| crystal | space group | system | theory | remark | barrier to long-range 3D migration [eV] |
|---|---|---|---|---|---|
| PtAl2 | Fm-3m | Al migration by the vacancy mechanism, self-diffusion | PBEsol on r2SCAN geometries | not checked against measurements; activation energies built on it missed their lab check | 0.96 |